DFT results

With r²SCAN+U, we obtain for Sr2CrPuO6 [P-1] a hole effective mass m_h* at 16° to the [110] axis of 5.2 m0 and a hole effective mass m_h* at 17° to the [1−10] axis of 5.7 m0.

Calculations on Y2Co3AlGe4 [P-4m2] with r2SCAN meta-GGA yield a D_calc of 6.84 g cm⁻³.